DFT (PBEsol) gives Li2Si3O7 (Pbcm) (-0.8% strain applied along the [100] axis) a mean electron effective mass of 0.54 m_e.
rVV10 predicts that Au8Fe3 (C2/m) (ferromagnetic) has a density of states within about 0.4 eV of the Fermi level of 0.839 states/eV per atom, a spin polarisation near the Fermi level of -66.13 % and a largest spin moment on one atom of 3.010 μB.
PBEsol+DMFT predicts that In5Co4Fe (P4/mmm) (-0.8% strain applied along the [110] axis) has a largest lasting moment of a d shell in the paramagnet of 1.814 μB and a largest instantaneous moment of a d shell of 2.278 μB.
DFT (PBEsol) gives ZrHf2SiC4 (P3m1) (20% unlike-species pairs, P3m1 ordering) a volume of 14.4 Å³/atom.
PBEsol+DMFT gives VC (P63/mmc) (atoms initially in the NiAs-type arrangement) a largest lasting moment of a d shell in the paramagnet of 0.226 μB, a largest instantaneous moment of a d shell of 1.723 μB and a mass enhancement of the quasiparticles of 1.259.
HISS gives Al3CoAg2Mo2 (P4mm) (remark: doubtful) a volume of 15.5 Å³/atom.
EAM (force field) predicts that Pd6FeMg (Cmcm) has a bulk modulus of 169 GPa.
DFT (PBEsol) gives Cu2NiCo2 (R-3m) a density of states within about 0.2 eV of the Fermi level of 0.877 states/eV per atom, a spin polarisation near the Fermi level of -63.07 % and a largest spin moment on one atom of 1.597 μB.
r2SCAN meta-GGA predicts that Pd2CeCaAs2 (Pmma) has a density of states within about 0.4 eV of the Fermi level of 0.557 states/eV per atom, a spin polarisation near the Fermi level of 39.87 % and a largest spin moment on one atom of 0.760 μB.
HSE06 hybrid DFT gives Ta4SrO11 (P6322) (at p = 8 GPa) a calculated band gap of 5.23 eV.
r²SCAN+D3(BJ) gives MoWTaS6 (Cm) (ε_biax = +1% in the (001) plane) a lattice constant a of 12.36 Å, a lattice constant b of 3.263 Å, a lattice constant c of 9.609 Å, a density of 6.495 g/cm³, a mean distance to the nearest neighbour of 2.413 Å and a shortest distance from Ta to its first shell of neighbours of 2.443 Å.
r²SCANh predicts that Ga2AuAgSe4 (I-4) (+1.5% strain applied along the [100] axis) has a calculated smallest direct gap of 0.756 eV.